crystal	symmetry	case	theory	remark	surface energy [J/m2]
MgGaAs	C2	(100) slab, 11.1 Å thick	r2SCAN+D3(BJ)-ATM+SOC	doubtful: it includes the strain energy of another functional's geometry	0.66
Zr2InAl	I-4m2	(100) surface, 4.1 Å film	TM	doubtful: it includes the strain energy of another functional's geometry	1.83
Ti4NiAl7	Immm	(001) surface, 6.0 Å film	DFT-PBEsol	-	1.89
Ga5AlP4As2	Cm	(010) slab, 17.5 Å thick	DFT-HSE06	-	0.74